Computed values

* ScTiN₂ (R3̄m, #166): r²SCAN+rVV10, from the optical spectrum Drude plasma frequency 5.78 eV
* Ti4GaC3 (P63/mmc), (10-12) surface: r²SCAN γ_surf 2.36 J/m2
* AsP (P3m1, #156): r²SCAN+D4 magnetization M 0.00 Bohr magnetons per atom
* Rb2HgZn2GeTe6 (C2/c), temperature: 300: r²SCAN κ_L along c at 300 K (r2SCAN-BTE) 0.21 W/(m K)
* MgHgTe₂ (R3m, #160): r²SCAN+rVV10 bulk modulus 41 GPa
* SrLa₄Pb₂GeBi(1 1 3̄) surface (C2/m, #12): r²SCAN work function φ 3.15 eV
* AlHF2 (C2/c): r²SCAN ε_∞ (r2SCAN) 2.22
* ZnPtW₂S₈ (P4₂/mcm, #132): r²SCAN with independent particles and HSE06's gap, at long wavelengths Δn(ω→0) in the IPA 0.379, static refractive index in the independent-particle approximation 2.51
* SnBi3Sb6 (P1): r²SCAN+rVV10 density 7.63 g/cm3, formation energy ΔE_cp relative to the most competing phases 16 meV/atom, energy of cohesion 2.78 eV atom⁻¹, DOS at the Fermi level 0.27 per eV per atom
* Hf₂ZrInB₄(0001) surface (P3m1, #156): r²SCAN γ_surf 1.67 J/m2
* MgTi₂N₃ (Immm, #71): GGA-PBEsol modulus of elasticity in shear 192 GPa, Young's modulus of elasticity 458 GPa
* Y₂PaRh₂ (C2/c, #15): r²SCAN logarithmic average phonon frequency ω_log in r2SCAN 7.3 meV, r2SCAN London penetration depth λ_L in the clean limit 115 nm, r2SCAN superconducting coherence length in the clean limit 47 nm, r2SCAN superconducting gap anisotropy on the Fermi surface 63 %, λ⟨ω²⟩ (r2SCAN) 83 meV²
* MgB₂C₂ (Pnnm, #58), temperature: 300: r²SCAN κ_L along c at 300 K (r2SCAN-BTE) 81.77 W/(m K), r2SCAN gain in phonon thermal conductivity at 300 K with all elements monoisotopic 15.0 %
* GeAsTe (Pnna, #52): r²SCAN formation energy per atom -0.06 eV atom⁻¹
* RuPtIn₂ (Fm3̄m, #225): r²SCAN+rVV10, with independent particles 193 nm k value of the film 2.38, thin-film refractive index (n) at λ = 193 nm 1.86, thickness giving an optical density (OD) of 3 at a wavelength of 193 nm 45 nm
* Ba₃Sb₂O₈ (R3̄m, #166): r²SCAN magnetization M 0.00 Bohr magnetons per atom
* Ac₂SnO (P4/nmm, #129): r²SCAN+rVV10 density 8.32 g/cm3, formation energy ΔE_cp relative to the most competing phases 8 meV/atom, energy of cohesion 5.53 eV atom⁻¹, DOS at the Fermi level 0.18 per eV per atom
* CdSb₂Se₂S₂(0001) surface (R3̄m, #166): r²SCAN+rVV10 γ_surf 0.15 J/m2
* Ag₂NiTeO₅ (P1̄, #2): r²SCAN+U density 6.55 g/cm3
* MgBeS₂ (I4̄2d, #122): r²SCAN+rVV10 modulus of elasticity in shear 36 GPa, Young's modulus of elasticity 92 GPa
* Cs₇Cu₇O₁₂(O₂)₂ (C2/m, #12): r²SCAN+U density 3.75 g/cm3, formation energy ΔE_cp relative to the most competing phases 57 meV/atom
* PtAu₄(011̄2) surface (R3̄m, #166): r²SCAN γ_surf 1.04 J/m2
* BaLa₂O₂ (I4/mmm, #139): r²SCAN density 4.37 g/cm3, formation energy ΔE_cp relative to the most competing phases 28 meV/atom, energy of cohesion 5.54 eV atom⁻¹, DOS at the Fermi level 0.49 per eV per atom
* Ba₆PtGeP(1 0 1) surface (C2, #5): r²SCAN (remark: perhaps lowered by a distortion) γ_surf 0.33 J/m2